Computed values

outward S diffusion at the Si/Ti-terminated (131) facet of C54-TiSi$_{2}$ (axes a < b < c, 1.4 S atoms/nm², from its most stable site 2.15 to 4.3 Å deep to that on the surface) was studied in r2SCAN+rVV10 on rescaled rev-vdW-DF2 geometries (remark: not checked against measurements; a host atom moved far off its site; metastable, as a structure with a displaced host atom lies over 1 eV lower; a lower minimum on the inner side makes the barrier from there higher; the saddle leads to a state with a displaced host atom; not the effective barrier, as the route passes a lower minimum that would trap the atom), where its energy of the saddle point relative to the starting site, without zero-point energy equals 0.25 eV.